According to r2SCAN, NaBaEuSi3O9 (P212121) has a Eu atomic magnetic moment μ(Eu) of 5.93 μB.